DFT results

At the PBE0-D3(BJ)/SMD//B3LYP-D4 level, the aqueous cleavage of the Si-N bond of Si(NH2)2F-NHSiH3 (a cluster model of silicon nitride) by HF2⁻ (6 further explicit waters, etchant at 1 mol/L, associative path) (remark: this method missed its lab check; the change with temperature is unreliable; probably overstates the barrier, as another protonated group would leave first; another path, with a much lower barrier, may be taken instead; ωB97M-V's Si-N barriers are far below those from measured etch rates) shows a log10 of the Eyring rate constant per bond (s⁻¹) at 80 °C and 1 M etchant of 4.3.
According to rev-vdW-DF2, H stripping from AlH3(N(CH3)3)* to AlH2(N(CH3)3)* + H* on Ru(0001) precovered with 9.8 O per nm² (1.02 nm² cell) (remark: this method missed its lab check on clean surfaces' barriers; it may split as it lands; the layer rearranges into a higher form than its reference, and a lower one may exist) has an activation barrier relative to the adsorbed reactant of 0.58 eV.
According to r2SCAN on r2SCAN+rVV10 geometries, a C atom (in CHO2; bonded to H and 2 O) of reacted HCOOH (split into CHO2 (on Hf) and H (on O)) on amorphous HfO2 with 6.7 F per nm² (coverage 0.84 per nm²) (remark: one small patch, and a learned potential made the glass; the surface is metastable, as it has a lower form; other products may be lower) has a Bader charge on C in the ground state of 1.67 e.
According to HISS, a Si vacancy with added 3 H near the interface of nitrided SiO2 on 4H-SiC(11-20) (2.2 Å into the 4H-SiC from interface 1) (remark: one site in one model; a nearby site is lower; a lower state of another sort isn't counted; not checked against measurements) has a binding energy (positive if bound) relative to 3 free H atoms (Fermi level at the CBM of 4H-SiC) of 11.61 eV.
At the PBEsol ΔSCF on HSE06 geometries level, a Ga atom (bonded to 3 N at 1.90 Å; 2.1 Å from the defect's centre; 0.9 Å into the GaN from the interface at the Ga face (0001) of GaN) at an N vacancy with added H (charge +2; 1.4 Å into the GaN from the interface at the Ga face (0001) of GaN) in a stack of coherent epitaxial film of Al0.25Ga0.75N on the (0001) surface of GaN (remark: atoms' shifts narrowly missed their lab check; one small model of the interface; the alloy is an ordered stand-in; the passivant doesn't stay bonded at the defect) shows a Ga 2p binding energy shift with respect to the same atom without the defect of 1.21 eV, an initial-state part of the defect-induced Ga 2p BE shift (same atom, with vs. without the defect) of 1.41 eV and a final-state component of the Ga 2p CLS vs. the same atom in the defect-free cell of -0.20 eV.
At the r2SCAN+rVV10//rev-vdW-DF2 level, the H-elimination step cyclo[C(CHC)CH(O)CHCHCH]* → cyclo[C(CHC)CH(O)CHCCH]* + H* on an Rh(100) slab (remark: the same calculation in rev-vdW-DF2 missed its lab check) shows an activation barrier relative to the adsorbed reactant of 0.99 eV.
At the ωB97M-V//ωB97X-D3(BJ) level, the gas-phase dissociative ionization e⁻ + SiBr(NMe2) → SiBr + NMe2⁺ (rearranged) + 2 e⁻ (remark: not checked against measurements) shows an E_th (thermochemical, 0 K) of 9.79 eV.
According to r2SCAN+rVV10 on rescaled r2SCAN geometries, C migration by the interstitial mechanism in Ta4N5 in I4/m (on the way C takes a site of N and pushes that atom out) (remark: not checked against measurements) has a diffusion barrier along [001] without ZPE correction of 3.12 eV and an E_m along [001] (incl. r2SCAN ZPE) of 3.07 eV.